Calculated properties

* Ba₃SrAs (space group No. 166), La-for-Ba substitution, 1 in 21: vdW-DF-cx density of states within about 0.4 eV of the Fermi energy 1.044 states/eV per atom
* DyOs2Si2 (space group I4/mmm): HISS density of states within about 0.4 eV of the Fermi energy 0.748 states/eV per atom, degree of spin polarisation around E_F -50.30 %, largest single-site spin moment (m_max) 4.684 μ_B
* Pt5CdP (space group P4/mmm): MGGAC density of states within about 0.4 eV of the Fermi energy 0.392 states/eV per atom
* CaMg₅ZnCu (space group No. 44): HSE06 density of states within about 0.4 eV of the Fermi energy 0.406 states/eV per atom
* ZrCoC (space group No. 189), neutral vacancy on the C sublattice (9-fold site), 27-atom cell: HSE06 density of states within about 0.4 eV of the Fermi energy 0.241 states/eV per atom, degree of spin polarisation around E_F 19.43 %, total magnetic moment per cell 11.16 μ_B, largest single-site spin moment (m_max) 1.588 μ_B
* YAg₈Al₄ (space group No. 12): optB88-vdW density of states within about 0.4 eV of the Fermi energy 0.343 states/eV per atom
* Sc3InN2 (space group P63/mmc), P substituting for N, 6.25% P: HSE06 density of states within about 0.4 eV of the Fermi energy 0.246 states/eV per atom
* ordered Hf₀.₅Zr₀.₅Se₁.₅Te₀.₅ (space group No. 164), neutral vacancy on the Hf sublattice, 36-atom cell: r2SCAN+D3(BJ)-ATM density of states within about 0.4 eV of the Fermi energy 0.338 states/eV per atom
* Cu₃AsS₄ (space group No. 215), F-for-S substitution, 1 in 16: LDA (remark: doubtful: the average over energy may be far from the value at the Fermi level itself, and can even change the other way) density of states within about 0.4 eV of the Fermi energy 0.358 states/eV per atom
* Mg5PdIn (space group P4/mmm): HSE06 density of states within about 0.4 eV of the Fermi energy 0.305 states/eV per atom
* ordered SrAu₂Sn₀.₅Ge₁.₅ (space group No. 115): HSE06 density of states within about 0.4 eV of the Fermi energy 0.331 states/eV per atom
* CsCl-type RhIn (space group No. 221), Ta-for-Rh substitution, 3.12% Ta: HSE06 density of states within about 0.4 eV of the Fermi energy 0.313 states/eV per atom
* SrIr₂In₂ (space group No. 129), neutral vacancy on the Ir sublattice (4-fold site), 30-atom cell: r²SCAN density of states within about 0.4 eV of the Fermi energy 0.436 states/eV per atom
* 6R-TaSe₂, Ge-for-Ta substitution (site 2 of 2), 1 in 8: rVV10 density of states within about 0.4 eV of the Fermi energy 0.498 states/eV per atom
* ordered Ta₀.₅Nb₁.₅Se₁.₅S₁.₅ (space group No. 6): BEEF-vdW density of states within about 0.4 eV of the Fermi energy 0.475 states/eV per atom, excess enthalpy over a mechanical mixture of Pm Nb₄Se₃S₃ and Pm Ta₄Se₃S₃ -4.602 meV/atom
* Lu₅ScZn₅Si (space group No. 35): PBEsol density of states within about 0.4 eV of the Fermi energy 0.662 states/eV per atom, excess enthalpy over a mechanical mixture of Cmmm Sc₆Zn₅Si and Cmmm Lu₆Zn₅Si 5.618 meV/atom